Calculated properties

Within rSCAN, La2ScAlO6 (I4/m) (+1.5% biaxial strain in the (100) plane) is found to have a hole eff. mass (directional harmonic avg.) of 1.030 mₑ.
the magnesium zinc oxide Mg5ZnO6 (C2/m) (-0.75% isotropic strain within the (010) plane) was studied in PBE (remark: doubtful), where its hole eff. mass (directional harmonic avg.) equals 2.622 mₑ.
Within WC, Sr3Hf2SnO9 (P-3m1) (+1.6% biaxial strain in the (0001) plane) is found to have a hole eff. mass (directional harmonic avg.) of 1.206 mₑ.
Within GFN1-xTB (tight binding), SnSi5Ge6 (C2) (+2% biaxial strain in the (010) plane, other dimensions held) is found to have a hole eff. mass (directional harmonic avg.) of 0.157 mₑ, a ΔE vs. the undeformed cell of 9.340 meV/atom and an average of the two in-plane principal stresses (tension taken as positive) of 2.985 GPa.